a 5-layer stack of BN in Ab Bc Ca Bc Cb stacking (sites lettered from the bottom, anions in capitals) was studied in HSE06 on r2SCAN+rVV10 geometries (remark: not checked against measurements), where its site-averaged electrostatic potential difference φ_2 − φ_1 (layers indexed bottom to top) equals 133.5 mV, its site-averaged electrostatic potential difference φ_3 − φ_2 (layers indexed bottom to top) equals 114.9 mV, its site-averaged electrostatic potential difference φ_4 − φ_3 (layers indexed bottom to top) equals -112.7 mV and its site-averaged electrostatic potential difference φ_5 − φ_4 (layers indexed bottom to top) equals -22.9 mV.
a 5-layer stack of MoS2 in AbA CaC AbA CaC AcA stacking (sites lettered from the bottom, anions in capitals) was studied in r2SCAN+rVV10 (remark: not checked against measurements), where its site-averaged electrostatic potential difference φ_2 − φ_1 (layers indexed bottom to top) equals 61.8 mV, its 2D electron density gained by layer 2 from layer 1 beneath it equals -1.81 ×10¹² cm⁻², its site-averaged electrostatic potential difference φ_3 − φ_2 (layers indexed bottom to top) equals -54.2 mV, its 2D electron density gained by layer 3 from layer 2 beneath it equals 1.81 ×10¹² cm⁻², its site-averaged electrostatic potential difference φ_4 − φ_3 (layers indexed bottom to top) equals 54.0 mV and its 2D electron density gained by layer 4 from layer 3 beneath it equals -1.78 ×10¹² cm⁻².
a 5-layer stack of WS2 in AbA BcB CaC AbA BaB stacking (atomic planes listed from the bottom, A/B/C for anions and a/b/c for cations) was studied in HSE06 on r2SCAN+rVV10 geometries (remark: not checked against measurements), where its site-averaged electrostatic potential difference φ_2 − φ_1 (layers indexed bottom to top) equals -41.9 mV, its site-averaged electrostatic potential difference φ_3 − φ_2 (layers indexed bottom to top) equals -49.5 mV, its site-averaged electrostatic potential difference φ_4 − φ_3 (layers indexed bottom to top) equals -50.1 mV and its site-averaged electrostatic potential difference φ_5 − φ_4 (layers indexed bottom to top) equals -6.8 mV.
a 5-layer stack of WSe2 in AbA BcB CaC AcA CaC stacking (sites lettered from the bottom, anions in capitals) was studied in r2SCAN+rVV10 (remark: not checked against measurements), where its site-averaged electrostatic potential difference φ_2 − φ_1 (layers indexed bottom to top) equals -40.0 mV, its 2D electron density gained by layer 2 from layer 1 beneath it equals 1.34 ×10¹² cm⁻², its site-averaged electrostatic potential difference φ_3 − φ_2 (layers indexed bottom to top) equals -47.9 mV, its 2D electron density gained by layer 3 from layer 2 beneath it equals 1.44 ×10¹² cm⁻², its site-averaged electrostatic potential difference φ_4 − φ_3 (layers indexed bottom to top) equals -0.9 mV and its 2D electron density gained by layer 4 from layer 3 beneath it equals -0.02 ×10¹² cm⁻².